Simulation summary

According to transition-state theory on optB88-vdW//r²SCAN+rVV10, Si(NCO)4 adsorbed on methylated a-SiO2 slab modeling SiOCH, bearing 2.8 Si-CH3 groups and 1.4 OH groups per nm² (1.45 nm² cell, gas at 10 Pa) (remark: not checked against measurements; one patch of a glass that a learned potential made; the slab may have a lower form) has a log10 of the equilibrium fractional coverage by the intact molecule, ignoring reactions (250 °C) of -6.1. At the transition-state theory on optB88-vdW//r²SCAN+rVV10 level, MoCl5 adsorbed on a full inhibitor layer of aniline (bound by aniline → C6H6N* + ½ H2; 3.3 per nm²) on pristine Ru(10-10) (0.92 nm² cell, gas at 10 Pa) (remark: not checked against measurements; each molecule is taken to wait as the bound ion; its electronic state is in doubt; r2SCAN+rVV10's magnetism here may be an artefact; the adsorbed precursor is ionized, so this holds only at about one per cell; with estimated vibrations) shows a log10 of the equilibrium fractional coverage by the intact molecule, ignoring reactions (400 °C) of -0.3. At the transition-state theory on r²SCAN+rVV10 level, pentakis(dimethylamido)tantalum adsorbed on a full inhibitor layer of aniline (bound by aniline → C6H6N* + ½ H2; 5.4 per nm²) on pristine Cu(111) (1.48 nm² cell, gas at 10 Pa) (remark: not checked against measurements; with estimated vibrations) shows a log10 of the equilibrium fractional coverage by the intact molecule, ignoring reactions (250 °C) of -10.6. At the transition-state theory on optB88-vdW//r²SCAN+rVV10 level, HfCl4 adsorbed on a full inhibitor layer of FC6H4NH2 (bound by FC6H4NH2 + OH* → C6H5NF* + H2O; 3.3 per nm²), less one molecule per cell, on amorphous HfO2 with 6.7 OH/nm² (1.19 nm² cell, gas at 10 Pa) (remark: not checked against measurements; one patch of a glass that a learned potential made; with estimated vibrations) shows a log10 of the equilibrium fractional coverage by the intact molecule, ignoring reactions (250 °C) of 0.0. At the transition-state theory on rev-vdW-DF2//r²SCAN+rVV10 level, bis(acetylacetonato)dioxomolybdenum adsorbed on a full inhibitor layer of butanethiol (bound by BuSH → C4H9S* + ½ H2; 6.1 per nm²), less one molecule per cell, on pristine W(110) (1.48 nm² cell, gas at 10 Pa) (remark: not checked against measurements; the reference layer relaxed to a lower form; with estimated vibrations) shows a log10 of the equilibrium fractional coverage by the intact molecule, ignoring reactions (250 °C) of -7.8. According to transition-state theory on optB88-vdW//r²SCAN+rVV10, HfCl4 adsorbed on a full inhibitor layer of aniline (bound by aniline → C6H6N* + ½ H2; 4.5 per nm²), less one molecule per cell, on bare TiN(100) (1.78 nm² cell, gas at 10 Pa) (remark: not checked against measurements; with estimated vibrations) has a log10 of the equilibrium fractional coverage by the intact molecule, ignoring reactions (250 °C) of -7.4. According to transition-state theory on rev-vdW-DF2//r²SCAN+rVV10, tetrakis(tert-butoxo)hafnium adsorbed on 4H-SiC(0001), with one H on each top Si atom (1.56 nm² cell, gas at 10 Pa) (remark: not checked against measurements; on the hexagonally stacked one of this polytype's two terraces) has a log10 of the equilibrium fractional coverage by the intact molecule, ignoring reactions (250 °C) of -9.4. According to transition-state theory on optB88-vdW//r²SCAN+rVV10, bis(ethylcyclopentadienyl)ruthenium adsorbed on a full inhibitor layer of aniline (bound by aniline + OH* → C6H6N* + H2O; 3.3 per nm²), less one molecule per cell, on hydroxylated hexagonal La2O3(0001) (10.0 OH/nm²) (1.20 nm² cell, gas at 10 Pa) (remark: not checked against measurements; the slab has a lower form; the surface has many forms, and lower ones may exist; with estimated vibrations) has a log10 of the equilibrium fractional coverage by the intact molecule, ignoring reactions (250 °C) of -4.1. According to transition-state theory on r²SCAN+rVV10, H2O adsorbed on a full inhibitor layer of butylphosphonic acid (bound by BuPO3H2 + OH* → PC4H10O3* + H2O; 3.4 per nm²) on amorphous MoO3 with 4.1 OH per nm² (a model of molybdenum's native oxide) (1.46 nm² cell, gas at 10 Pa) (remark: this method missed its lab check on layers' densities and losses; one patch of a glass that a learned potential made) has a log10 of the equilibrium fractional coverage by the intact molecule, ignoring reactions (250 °C) of -7.3. According to transition-state theory on ωB97M-V//r²SCAN+rVV10, H2 adsorbed on amorphous Al2O3 with 7.2 OH per nm², carrying the product of O-H* + Mo(PhEt)2 → O-Mo(PhEt)(PhEt·H)* (2.22 nm² cell, gas at 10 Pa) (remark: not checked against measurements; one patch of a glass that a learned potential made; the slab has a lower form) has a log10 of the equilibrium fractional coverage by the intact molecule, ignoring reactions (250 °C) of -7.4.